First-principles data

| formula | symmetry | system | theory | remark | film resistivity ρ at t = 5 nm, T = 295 K [micro-ohm cm] | film resistivity ρ at t = 10 nm, T = 295 K [micro-ohm cm] | film resistivity ρ at t = 20 nm, T = 295 K [micro-ohm cm] |
|---|---|---|---|---|---|---|---|
| monoclinic CoGe | C2/m | monocrystalline with (001) top facet, current flow along [010], zero surface specularity | r2SCAN + a Boltzmann size-effect model | not checked against measurements; its bulk resistivity comes from a calculation that missed its lab check | 8.49 | 7.29 | 6.70 |